According to DFT-HSE06, a nearest-neighbor H_{i}–O_{C} pair in beta-SiC (ground-state configuration in each charge state) (remark: the pair may not be bound; not checked against measurements) has an ε(+3/+1) − E_VBM at ΔV/V = -1.5% (hydrostatic) of 0.447 eV, an ε(+3/+1) − E_VBM at ΔV/V = +1.5% (hydrostatic) of 0.396 eV, an E_v-referenced +3/+1 charge-state transition energy at -2% biaxial strain in the (001) plane, most favourable orientation of 0.271 eV, an E_v-referenced +3/+1 charge-state transition energy at +2% biaxial strain in the (001) plane, most favourable orientation of 0.190 eV, a Fermi level above E_V at which the stable charge state changes between +3 and +1, for the lowest-energy defect orientation at -1% strain under uniaxial stress along [110] of 0.346 eV and a Fermi level above E_V at which the stable charge state changes between +3 and +1, for the lowest-energy defect orientation at +1% strain under uniaxial stress along [110] of 0.359 eV.